Recoil-free γ-ray resonance absorption by gold-197 in Y2Pd5Au in Pbam, no. 55 was studied in r2SCAN meta-GGA, where its Au quadrupole splitting equals -1.91 mm/s, its principal component of the electric field gradient at the gold site equals -18.0 ×10²¹ V/m² and its EFG asymmetry parameter η at the Au site equals 0.12.